First-principles data

[rev-vdW-DF2] SiH3N(CH3)2* → N(CH3)2* + SiH3* on tetragonal MoSi2(112) (Si-terminated) with 16.9 Si/nm² preadsorbed, lateral cell area: 1.24 nm² (remark: the layer has a lower arrangement that the search missed; the surface itself rearranges; the layer rearranges into a lower form than its reference): breaking N-Si bond distance at the TS = 2.31 Å, magnitude of the TS imaginary frequency with the slab atoms held fixed = 181 1/cm, net adsorbate charge at the transition state from Bader analysis = -0.36 e, change in forward activation energy on including zero-point energy = -0.05 eV
[rev-vdW-DF2] surface SiH3N(CH3)2 splitting into N(CH3)2 and SiH3, all adsorbed, on Ni/Si-terminated NiSi(111) precovered with 1.7 CH2CHCH2 per nm², lateral cell area: 1.16 nm²: breaking N-Si bond distance at the TS = 2.50 Å, magnitude of the TS imaginary frequency with the slab atoms held fixed = 170 1/cm, net adsorbate charge at the transition state from Bader analysis = -0.62 e, change in forward activation energy on including zero-point energy = -0.03 eV